At the transition-state theory on ωB97M-V//r2SCAN+rVV10 level, the reaction O-H* + Hf(NMe2)4 → O-Hf(NMe2)3* + HNMe2 (Hf(NMe2)4 = tetrakis(dimethylamido)hafnium) at a full inhibitor layer of pinacolborane (bound by HBpin + H* → BC6H12O2* + H2; 3.3 per nm²), less one molecule per cell, on amorphous HfO2 with 6.7 OH/nm² (1.19 nm² cell, gas at 10 Pa) (remark: not checked against measurements; a surface atom is drawn up, over an unknown barrier; an unconfirmed saddle; one patch of a glass that a learned potential made; the separated products may be too high; with estimated vibrations) shows a log₁₀ of the net reaction rate per surface site (s⁻¹) at 150 °C, side reactions ignored of -25.9, a log₁₀ of the net reaction rate per surface site (s⁻¹) at 250 °C, side reactions ignored of -22.0 and a log₁₀ of the net reaction rate per surface site (s⁻¹) at 350 °C, side reactions ignored of -19.3.